Simulation summary

At the r2SCAN with HSE06 band edges level, Cd vacancy in MgCdO2 (space group Cm) (site 2a at 0.51 0 0.51) shows an E(-1/-2) - E$_{VBM}$ of 2.01 eV and an E$_{CBM}$ - E(-1/-2) of 0.42 eV.
According to DD-RSH-CAM, a Cl-site vacancy in Ca$_{2}$VO$_{4}$Cl (space group Pbcm, No. 57) (remark: further charges may be stable) has an E(+1/0) - E$_{VBM}$ of 3.91 eV and an E$_{CBM}$ - E(+1/0) of 2.89 eV.
At the HSE06 level, Li at the Zn position in BaZn$_{2}$Si$_{2}$O$_{7}$ (space group Cmcm, No. 63) (remark: further charges may be stable) shows an E(0/-1) - E$_{VBM}$ of 0.70 eV and an E$_{CBM}$ - E(0/-1) of 4.57 eV.
According to DD-RSH-CAM, Mg at the Si position in 3C-carborundum (space group F-43m, No. 216) (remark: further charges may be stable) has an E(+1/0) - E$_{VBM}$ of 0.65 eV, an E$_{CBM}$ - E(+1/0) of 1.81 eV, an E(0/-1) - E$_{VBM}$ of 1.08 eV, an E$_{CBM}$ - E(0/-1) of 1.38 eV, an E(-1/-2) - E$_{VBM}$ of 1.48 eV and an E$_{CBM}$ - E(-1/-2) of 0.98 eV.